Calculated properties

DFT-r2SCAN run on PtAu (space group No. 166) finished: a-axis lattice constant = 2.830 Å, lattice constant c = 14.09 Å, mass per unit volume = 19.98 g cm⁻³, mean distance to the closest neighbouring atom = 2.830 Å, average distance from Pt to its 12 nearest neighbors = 2.846 Å
DFT (LDA) run on TiTa2Ge2Si4 (space group No. 21) finished: density of states within about 0.2 eV of the Fermi energy = 0.255 states/eV per atom
HSEsol run on LaEuPo2 (space group No. 123), +2.25% [001]/[100] shear strain finished: magnetic moment = 1.76 μB/atom
DFT-r2SCAN run on TlScF6 (space group R-3), at 10 GPa finished: volume per atom = 12.3 A^3/atom
DFT-r2SCAN run on Ba3SrAg4Se6 (space group No. 8), (100) in-plane biaxial strain of -1.5%, no out-of-plane cell relaxation (remark: without LO-TO splitting) finished: highest Γ-point phonon frequency = 180 cm-1
rVV10 run on HfZrSnTe6 (space group No. 156) finished: frequency of the lowest Γ-point optical mode (negative values denote imaginary frequencies) = 15.36 cm-1
DFT-PBEsol run on BaB2ZrS3O3 (space group No. 1) finished: volume per atom = 17.3 A^3/atom
DFT-r2SCAN run on YZrF6 (space group Fm-3m), +1.5% uniaxial strain along [110] finished: mass per unit volume = 3.108 g cm⁻³, mean distance to the closest neighbouring atom = 2.108 Å, min. Zr–1NN distance = 2.097 Å, largest Zr–ligand distance in the first coordination shell = 2.098 Å, strain averaged over the two transverse directions = -0.806 %
DFT-PBEsol run on InAl4Sb5 (space group R3m) finished: harmonic mean of the directional hole effective masses = 0.161 m₀, modulus of rigidity (Hill average) = 27.08 GPa, Young's modulus (Voigt–Reuss–Hill average) = 69.09 GPa, elastic stiffness constant C11 = 92.13 GPa, elastic stiffness constant C12 = 33.30 GPa
DFT (LDA) run on CaAuSi3 (space group No. 107) finished: density of states within about 0.2 eV of the Fermi energy = 0.268 states/eV per atom
DFT-PBEsol run on WMoCrC3 (space group No. 174) finished: frequency of the lowest Γ-point optical mode (negative values denote imaginary frequencies) = 231.9 cm-1
DFT-PBEsol run on MoNbAl6 (space group Cmmm) finished: e-ph coupling constant = 0.746, electron mean free path λ (300 K) = 2.854 nm
DFT-PBEsol run on ordered MgSe0.5S0.5 (space group No. 115), (1,1) superlattice finished: direction-averaged lattice contribution to the thermal conductivity at 300 K = 15.19 W m-1 K-1, basal-plane (⊥ c) lattice thermal conductivity at T = 300 K = 16.39 W m-1 K-1, c-axis phonon thermal conductivity κ_ph at T = 300 K = 12.80 W m-1 K-1, average lattice thermal conductivity of the isotopically pure crystal at 300 K = 16.09 W m-1 K-1
DFT (LDA) run on RhNi2Ag3 (space group No. 123) finished: density of states within about 0.2 eV of the Fermi energy = 1.395 states/eV per atom, electron spin polarization in an energy window around E_F = -38.53 %, largest single-site spin moment (m_max) = 0.416 μB
DFT-r2SCAN run on ScInAuAl (space group No. 47), with the lattice vectors of ScInGaAl finished: density of states within about 0.2 eV of the Fermi energy = 0.402 states/eV per atom
rSCAN run on tungsten phosphide (space group No. 187) (remark: doubtful: it includes the strain energy of another functional's geometry) finished: relative energy E_rel (reference: Pnma structure) = -37.28 meV per atom
DFT-PBEsol run on Ir5Pt (space group No. 65), +2% biaxial strain parallel to (001) finished: frequency of the lowest Γ-point optical mode (negative values denote imaginary frequencies) = 90.73 cm-1
DFT-PBEsol run on Y2GeMoO8 (space group No. 82) finished: highest phonon frequency at q = 0 for the cell used in the calculation = 859.1 cm-1
DFT-HSE06 run on Zn2SnGeAs4 (space group No. 82) finished: computed E_gap = 0.88 eV
DFT-r2SCAN run on ordered In0.5Al0.5N (space group No. 160), +0.8% biaxial strain parallel to (10-10) finished: lattice strain Δd/d_0 of the (10-10) planes = -0.599 %
DFT-HSE06 run on Fr3CsAt4 (space group No. 229) finished: harmonic mean of the directional hole effective masses = 0.904 m₀, modulus of rigidity (Hill average) = 5.54 GPa, Young's modulus (Voigt–Reuss–Hill average) = 13.94 GPa, highest phonon frequency at q = 0 for the cell used in the calculation = 45.82 cm-1, enthalpy of mixing ΔH_mix from the Pm-3m end members FrAt and CsAt = 0.531 meV per atom, Voigt-Reuss-Hill Poisson ratio ν_VRH = 0.258
B3PW91 run on GaAl3P2Sb2 (space group No. 160) finished: computed lowest direct bandgap = 0.918 eV
rev-vdW-DF2 run on Ti3Pt3Ge2C (space group No. 119) finished: formation energy per atom = -0.37 eV per atom
DFT-PBEsol run on Cu2SiO3 (space group No. 36) finished: static dielectric constant κ = 6.3